orthorhombic O$_{5}$Ta$_{2}$ (Pmmn) was studied in r²SCAN, from the elastic constants, where its longitudinal sound velocity v$_{l}$ (polycrystalline average) equals 6.25 km s⁻¹, its v$_{t}$ (polycrystal) equals 2.85 km s⁻¹ and its elastic Debye temperature equals 387 K. In the lab, O5Ta2 (phase not stated) shows a longitudinal speed of sound of 4.8 km/s (textured polycrystalline sputtered film) and a transverse speed of sound of 2.6 km/s (textured polycrystalline sputtered film).
cubic AlFe$_{2}$Mo (Fm$\bar{3}$m) (non-spin-polarized) was studied in r2SCAN, where its bulk modulus equals 249 GPa.
bcc Mo was studied in r2SCAN, where its bulk modulus equals 274 GPa. As measured, it has a bulk modulus of 261 GPa (fiber).
Within G₀W₀@r²SCAN, Sr2ZnSi2O7 (P-421m) is found to have an onset of fast impact ionization (II) by conduction electrons in one-shot GW of 13.44 eV, a one-shot GW band gap adopted for the impact-ionization rate calculation of 7.09 eV, a fast impact ionisation onset E$_{onset}$ for holes (G₀W₀) of 14.5 eV and a one-shot GW lifetime of electrons 15 eV above the bottom of the conduction band of 3.64 fs.